First-principles data

compound & space group & method & calculated bandgap energy [eV] \\
\hline
trigonal AuBr$_4$Cu & P31m, #157 & HSE06 hybrid DFT & 1.28 \\